DFT results

HSE03 run on AlNbO₄ (P2/c), (001)-oriented surface, 12.2-Å-thick slab finished: computed band gap = 4.12 eV
DFT (r2SCAN) run on Fe₈Al₅ZnGe₂ (Amm2), pair in the close arrangement (remark: doubtful) finished: density of states within about 0.4 eV of the Fermi level = 0.690 states/eV per atom, spin polarisation near the Fermi level = -40.03 %, net spin moment of the cell = 16.39 μB, largest spin moment on one atom = 2.276 μB
r²SCAN+D3(BJ)-ATM run on CaAuBi2 (P4/nmm), neutral O interstitial, 32-atom cell finished: density of states within about 0.4 eV of the Fermi level = 0.466 states/eV per atom
DFT (r2SCAN) run on Sr₂RuRhGe₂ (P4̄m2) finished: density of states within about 0.4 eV of the Fermi level = 0.503 states/eV per atom
PBEsol+DMFT run on HfZrWTiTe₈ (C2) finished: largest lasting moment of a d shell in the paramagnet = 0.125 μB, largest instantaneous moment of a d shell = 1.566 μB, mass enhancement of the quasiparticles = 1.027
hybrid DFT (HSE06) run on HgZn₄S₂Te₃ (R3m), Te_Hg⁰ center, 40-atom supercell, referenced to the pure elements (remark: doubtful: it includes the strain energy of another functional's geometry) finished: formation energy = 2.26 eV
DFT (r2SCAN) run on CaMg₅Cu₂ (Immm) finished: density of states within about 0.2 eV of the Fermi level = 0.448 states/eV per atom
GAM run on Ti3Co (Cmcm) finished: density of states within about 0.4 eV of the Fermi level = 1.391 states/eV per atom
DFT-PBEsol run on MoCoGe (Pnma), (001)-oriented surface, 10.4-Å-thick slab finished: work function = 4.49 eV
vdW-DF3-opt1 run on Zr₄MnRh₃ (P4/mmm), (110)-oriented surface, 9.1-Å-thick slab finished: work function = 4.16 eV
HSE12s+SOC run on Hf₂VC₃ (I4/mmm), (110)-oriented surface, 4.5-Å-thick slab (remark: doubtful) finished: work function = 3.12 eV
DFT (LDA) run on In3SeF7, sheet (remark: doubtful) finished: ionization energy = 7.72 eV